{"compound": "Ca1 Pd7", "space_group": "Fm-3m", "method": "DFT-PBEsol", "D(E) averaged from about 0.2 eV below to about 0.2 eV above EF [states/eV per atom]": 1.361, "isotropic shear modulus μ (Hill approximation) [GPa]": 50.12, "E_Hill [GPa]": 136.2, "elastic stiffness constant C11 [GPa]": 198.7, "elastic stiffness constant C12 [GPa]": 141.2, "elastic stiffness constant C44 [GPa]": 72.75}